GGA-PBEsol run on indium gallium zinc oxide in R3m, rhombohedral, neutral Zn vacancy, 28-atom cell, μ_i = μ_i(pure element) finished: ΔE_f = 6.06 eV
PBE+D3(BJ) run on Sb8Se5S7 in Pm, monoclinic, neutral interstitial H atom, 40-site supercell finished: calculated maximum bandgap in the neighbourhood of the Fermi energy = 0.852 eV, calculated energy gap between occupied and unoccupied states = 0.000 eV
AM05 run on Fe2Re2HfMg in Pm, monoclinic finished: DOS within ~0.4 eV of E_F = 0.914 states/eV per atom, spin polarisation near the Fermi level = -4.44 %, maximum atom-resolved spin moment = 1.172 Bohr magnetons
LAK run on VTaC in P-3m1, trigonal, Zr on the vanadium site, 1 out of 8 finished: DOS within ~0.4 eV of E_F = 0.391 states/eV per atom
r²SCAN+rVV10 run on Bi2Sb2SeTe5, Sn substituting for Sb in a sheet, 1 in 4 (remark: doubtful: it includes the strain energy of another functional's geometry) finished: substitutional energy = -0.01 eV
GGA-PBE run on lithium aluminide in R-3m, rhombohedral, neutral Al vacancy, 32-atom supercell at +2% (111) epitaxial strain finished: DOS within ~0.4 eV of E_F = 0.204 states/eV per atom
GGA-PBE run on PbZn in Pm-3m, cubic, (1 1 0) facet, film thickness 15.5 Å finished: surface energy = 0.32 J/m^2
GGA-PBEsol run on Ti3NbSi4 in Pmmm, orthorhombic, neutral Nb vacancy, 32-atom cell, μ_i = μ_i(pure element) (remark: doubtful: it includes the strain energy of another functional's geometry) finished: ΔE_f = 1.90 eV
DFT-LDA run on lithium manganese(II) phosphate in I-4, tetragonal, (1 0 0) facet, film thickness 9.7 Å finished: IP = 5.72 eV
PET-OMAD-S (machine-learned potential) run on AlSc2YN4 in I4/mmm, tetragonal finished: volume = 11.4 Å³ per atom
MACE-MPA-0 (machine-learned potential) run on hexagonal-diamond Ge in P63/mmc, neutral Ge vacancy, under +1.2% of biaxial strain in the (0001) plane, 36-atom cell, from the pure elements finished: ΔE_f = 2.09 eV; vs experiment: Ge (Fd-3m): vacancy formation energy = 2 eV (from quenched-in acceptor attributed to vacancy, quenching)
GGA-PBEsol run on Ga2AlLi3O6 in C2/m, monoclinic finished: mean bond length at the Ga site for 6-fold coordination = 2.028 Å, mean bond length at the Al site for 6-fold coordination = 1.972 Å